Simulation summary

With DFT-r2SCAN, we obtain for Co2Ni [Pnma] a cell volume per atom of 10.6 Å^3/atom.

With DFT-r2SCAN, we obtain for Cd2ZnTe3 [Imm2] a cell volume per atom of 32.9 Å^3/atom.

Calculations on KNaNdTaO5 [P4/nmm] with DFT-HSE06 yield a cell volume per atom of 15.2 Å^3/atom.

Calculations on half-Heusler ScPtSb [F-43m] with r²SCANh yield a cell volume per atom of 21.2 Å^3/atom.